Simulation summary

Calculations on the removal of one surface atom as SiBr4(g) on silicon (111) surface, initially bare with a (2×2) adatom and rest-atom structure, with 10.4 × 10¹⁴ Br atoms/cm² adsorbed (1.53 nm² cell) with HSE06//r²SCAN+rVV10 (remark: not checked against measurements; a rebuilt layer, which a real surface needn't reach; an upper bound) yield a removal energy (at the easiest site found, with any ligands taken from the surface) of -0.46 eV.
Calculations on the removal of one surface atom as AlBr(g) on bare Al(100) following bromine adsorption, 0.8 × 10¹⁴ cm⁻² Br added (1.27 nm² cell) with RPBE//r²SCAN+rVV10 (remark: not checked against measurements; an upper bound) yield a removal energy (at the easiest site found, with any ligands taken from the surface) of 1.63 eV.
With RPBE//r²SCAN+rVV10, we obtain for the removal of one surface atom as GaCl(g) on pristine GaAs(110) after adsorption of 2.2 HCl/nm² (1.35 nm² cell) (remark: not checked against measurements; an upper bound) a removal energy (at the easiest site found, with any ligands taken from the surface) of 1.52 eV.
Calculations on the removal of one surface atom as LaF3(g) on rearranged fluorinated hex-La₂O₃(0001) with F, F-substituted at 5.0 O per nm² (2 F per O) (1.20 nm² cell) with r²SCAN+rVV10 (remark: not checked against measurements; an upper bound) yield a removal energy (at the easiest site found, with any ligands taken from the surface) of 5.66 eV.